First-principles data

| formula | case | functional | remark | result |
|---|---|---|---|---|
| neutral Mg atom interacting with a neutral I atom in vacuum | lowest-energy state found, with respect to the isolated atoms | scalar-relativistic r²SCAN | not checked against measurements | interaction energy at a separation of 0.2 Å 11143.3 eV; interaction energy at a separation of 0.25 Å 6876.7 eV; interaction energy at a separation of 0.3 Å 4581.3 eV; interaction energy at a separation of 0.35 Å 3192.4 eV; interaction energy at a separation of 0.4 Å 2260.8 eV; interaction energy at a separation of 0.45 Å 1635.7 eV |
| neutral Ni atom interacting with a neutral Nb atom in vacuum | lowest-energy state found, with respect to the isolated atoms | scalar-relativistic CCSD(T) | not checked against measurements; less sure, as one determinant describes the pair poorly | interaction energy at a separation of 0.8 Å 301.0 eV; interaction energy at a separation of 0.9 Å 175.1 eV; interaction energy at a separation of 1 Å 104.6 eV; interaction energy at a separation of 2 Å -2.058 eV |
| neutral V atom interacting with a neutral Te atom in vacuum | lowest-energy state found, with respect to the isolated atoms | scalar-relativistic CCSD(T) | not checked against measurements | interaction energy at a separation of 1.5 Å 20.75 eV; interaction energy at a separation of 1.6 Å 12.76 eV; interaction energy at a separation of 1.8 Å 3.368 eV; interaction energy at a separation of 2 Å -0.912 eV; interaction energy at a separation of 2.2 Å -2.579 eV |
| neutral Ti atom interacting with a neutral Ga atom in vacuum | lowest-energy state found, with respect to the isolated atoms | scalar-relativistic r²SCAN | not checked against measurements; r2SCAN's free Ti atom has a configuration that isn't the lowest in CCSD(T) | interaction energy at a separation of 1.5 Å 10.94 eV; interaction energy at a separation of 1.6 Å 6.997 eV; interaction energy at a separation of 1.8 Å 2.288 eV; interaction energy at a separation of 2 Å -0.204 eV; interaction energy at a separation of 2.2 Å -1.301 eV |
| neutral Tc atom interacting with a neutral Ir atom in vacuum | lowest-energy state found, with respect to the isolated atoms | scalar-relativistic CCSD(T) | not checked against measurements | interaction energy at a separation of 0.35 Å 11006.4 eV; interaction energy at a separation of 0.4 Å 7548.9 eV |
| neutral Li atom interacting with a neutral Tl atom in vacuum | lowest-energy state found, with respect to the isolated atoms | scalar-relativistic Hartree-Fock | not checked against measurements; lacks spin-orbit coupling, which matters here | interaction energy at a separation of 0.7 Å 152.5 eV; interaction energy at a separation of 0.8 Å 97.77 eV; interaction energy at a separation of 0.9 Å 63.35 eV; interaction energy at a separation of 1 Å 41.68 eV; interaction energy at a separation of 1.1 Å 28.00 eV; interaction energy at a separation of 1.2 Å 19.20 eV |
| neutral H atom interacting with a neutral Cd atom in vacuum | lowest-energy state found, with respect to the isolated atoms | scalar-relativistic LDA | not checked against measurements | interaction energy at a separation of 0.6 Å 61.46 eV; interaction energy at a separation of 0.7 Å 35.85 eV; interaction energy at a separation of 0.8 Å 21.51 eV; interaction energy at a separation of 0.9 Å 12.94 eV; interaction energy at a separation of 1 Å 7.592 eV; interaction energy at a separation of 1.1 Å 4.182 eV |
| an isolated pair of neutral La and Au atoms | lowest electronic state found, relative to the separate atoms | scalar-relativistic ωB97M-V | not checked against measurements | interaction energy at a separation of 0.9 Å 554.8 eV; interaction energy at a separation of 1 Å 343.7 eV; interaction energy at a separation of 1.1 Å 214.2 eV; interaction energy at a separation of 1.2 Å 134.8 eV; interaction energy at a separation of 1.3 Å 85.60 eV; interaction energy at a separation of 1.4 Å 54.53 eV |
| neutral F atom interacting with a neutral Ni atom in vacuum | lowest-energy state found, with respect to the isolated atoms | scalar-relativistic LDA | not checked against measurements | interaction energy at a separation of 0.125 Å 12007.5 eV; interaction energy at a separation of 0.15 Å 8648.3 eV; interaction energy at a separation of 0.2 Å 4895.4 eV; interaction energy at a separation of 0.25 Å 3048.4 eV; interaction energy at a separation of 0.3 Å 2044.1 eV; interaction energy at a separation of 0.35 Å 1411.3 eV |
| neutral Cu atom interacting with a neutral Ir atom in vacuum | lowest-energy state found, with respect to the isolated atoms | scalar-relativistic CCSD(T) | not checked against measurements | interaction energy at a separation of 0.9 Å 258.6 eV |
| neutral Cu atom interacting with a neutral Pb atom in vacuum | lowest-energy state found, with respect to the isolated atoms | scalar-relativistic PBE0 | not checked against measurements; lacks spin-orbit coupling, which matters here | interaction energy at a separation of 1 Å 198.7 eV; interaction energy at a separation of 1.1 Å 125.2 eV; interaction energy at a separation of 1.2 Å 78.59 eV; interaction energy at a separation of 1.3 Å 49.49 eV; interaction energy at a separation of 1.4 Å 31.16 eV; interaction energy at a separation of 1.5 Å 19.50 eV |
| neutral Li atom interacting with a neutral Cu atom in vacuum | lowest-energy state found, with respect to the isolated atoms | scalar-relativistic MP2 | not checked against measurements | interaction energy at a separation of 0.07 Å 10676.9 eV; interaction energy at a separation of 0.1 Å 6259.7 eV; interaction energy at a separation of 0.125 Å 4376.2 eV; interaction energy at a separation of 0.15 Å 3200.4 eV; interaction energy at a separation of 0.2 Å 1842.3 eV; interaction energy at a separation of 0.25 Å 1129.4 eV |
| neutral Mo atom interacting with a neutral Au atom in vacuum | lowest-energy state found, with respect to the isolated atoms | scalar-relativistic ωB97M-V | not checked against measurements | interaction energy at a separation of 2.4 Å -1.751 eV |
| neutral K atom interacting with a neutral Rh atom in vacuum | lowest-energy state found, with respect to the isolated atoms | scalar-relativistic PBE0 | not checked against measurements | interaction energy at a separation of 0.6 Å 873.5 eV; interaction energy at a separation of 0.7 Å 521.1 eV; interaction energy at a separation of 0.8 Å 304.6 eV; interaction energy at a separation of 0.9 Å 181.2 eV; interaction energy at a separation of 1 Å 111.0 eV; interaction energy at a separation of 1.1 Å 69.54 eV |
| an isolated pair of neutral Mg and Ti atoms | lowest electronic state found, relative to the separate atoms | scalar-relativistic PBE0 | not checked against measurements | interaction energy at a separation of 1 Å 67.76 eV; interaction energy at a separation of 1.1 Å 44.57 eV; interaction energy at a separation of 1.2 Å 29.59 eV; interaction energy at a separation of 1.3 Å 20.10 eV; interaction energy at a separation of 1.4 Å 14.09 eV; interaction energy at a separation of 1.5 Å 10.18 eV |
| an isolated pair of neutral S and Br atoms | lowest electronic state found, relative to the separate atoms | scalar-relativistic LDA | not checked against measurements | interaction energy at a separation of 1.1 Å 66.51 eV; interaction energy at a separation of 1.2 Å 41.61 eV; interaction energy at a separation of 1.3 Å 24.92 eV; interaction energy at a separation of 1.4 Å 13.94 eV; interaction energy at a separation of 1.5 Å 6.836 eV; interaction energy at a separation of 1.6 Å 2.315 eV |
| neutral Na atom interacting with a neutral Cl atom in vacuum | lowest-energy state found, with respect to the isolated atoms | scalar-relativistic MP2 | not checked against measurements | interaction energy at a separation of 1.5 Å 5.249 eV; interaction energy at a separation of 1.6 Å 2.037 eV; interaction energy at a separation of 1.8 Å -1.787 eV; interaction energy at a separation of 2 Å -3.488 eV |
| neutral S atom interacting with a neutral Kr atom in vacuum | lowest-energy state found, with respect to the isolated atoms | scalar-relativistic MP2 | not checked against measurements | interaction energy at a separation of 0.9 Å 174.9 eV; interaction energy at a separation of 1 Å 117.6 eV; interaction energy at a separation of 1.1 Å 77.95 eV; interaction energy at a separation of 1.2 Å 51.06 eV; interaction energy at a separation of 1.3 Å 33.18 eV; interaction energy at a separation of 1.4 Å 21.45 eV |
| neutral H atom interacting with a neutral Pd atom in vacuum | lowest-energy state found, with respect to the isolated atoms | scalar-relativistic MP2 | not checked against measurements | interaction energy at a separation of 1.2 Å -0.871 eV; interaction energy at a separation of 1.3 Å -1.641 eV |
| neutral Rb atom interacting with a neutral Tl atom in vacuum | lowest-energy state found, with respect to the isolated atoms | scalar-relativistic PBE0 | not checked against measurements; lacks spin-orbit coupling, which matters here | interaction energy at a separation of 3 Å -0.150 eV |
| neutral K atom interacting with a neutral Xe atom in vacuum | lowest-energy state found, with respect to the isolated atoms | scalar-relativistic Hartree-Fock | not checked against measurements | interaction energy at a separation of 1.2 Å 102.8 eV; interaction energy at a separation of 1.3 Å 74.82 eV; interaction energy at a separation of 1.4 Å 55.68 eV; interaction energy at a separation of 1.5 Å 41.74 eV; interaction energy at a separation of 1.6 Å 31.53 eV; interaction energy at a separation of 1.8 Å 17.97 eV |
| neutral Nb atom interacting with a neutral Cd atom in vacuum | lowest-energy state found, with respect to the isolated atoms | scalar-relativistic PBE0 | not checked against measurements | interaction energy at a separation of 1.3 Å 62.20 eV; interaction energy at a separation of 1.4 Å 42.09 eV; interaction energy at a separation of 1.5 Å 28.63 eV; interaction energy at a separation of 1.6 Å 19.54 eV; interaction energy at a separation of 1.8 Å 9.040 eV; interaction energy at a separation of 2 Å 3.955 eV |
| neutral He atom interacting with a neutral Ag atom in vacuum | lowest-energy state found, with respect to the isolated atoms | scalar-relativistic r²SCAN | not checked against measurements | interaction energy at a separation of 1.3 Å 4.671 eV; interaction energy at a separation of 1.4 Å 3.102 eV; interaction energy at a separation of 1.5 Å 2.110 eV; interaction energy at a separation of 1.6 Å 1.471 eV; interaction energy at a separation of 1.8 Å 0.766 eV; interaction energy at a separation of 2 Å 0.430 eV |
| neutral Nb atom interacting with a neutral In atom in vacuum | lowest-energy state found, with respect to the isolated atoms | scalar-relativistic PBE0 | not checked against measurements | interaction energy at a separation of 0.35 Å 8045.6 eV; interaction energy at a separation of 0.4 Å 5529.4 eV; interaction energy at a separation of 0.45 Å 3932.6 eV; interaction energy at a separation of 0.5 Å 2898.1 eV; interaction energy at a separation of 0.6 Å 1671.0 eV; interaction energy at a separation of 0.7 Å 986.3 eV |